First-principles data

At the LDA level, MnAu₄(110) surface (space group I4/m, No. 87) (13.6 Å slab) (remark: doubtful: it includes the strain energy of another functional's geometry) shows an E_surf of 2.04 J m⁻².